DFT results

Calculations on tetragonal YCu2BS4 (I-42m, tetragonal) with HSE06 yield a magnetic moment of 0.00 μ_B/atom. With r²SCAN, we obtain for orthorhombic ScBeAl2 (Cmcm, orthorhombic) a D_calc of 2.86 g/cc, an energy relative to the most stable decomposition products of 125 meV atom⁻¹, an E_coh per atom of 4.06 eV/atom and an electronic density of states at the Fermi level N(EF) of 0.64 per eV per atom. Calculations on tetragonal CsRbAt2 (I4_1/amd, tetragonal) with r²SCAN yield a D_calc of 4.50 g/cc and an energy relative to the most stable decomposition products of 8 meV atom⁻¹. Calculations on vanthoffite Na6Mg(SO4)4 with r2SCAN+rVV10 yield a magnetic moment of 0.00 μ_B/atom.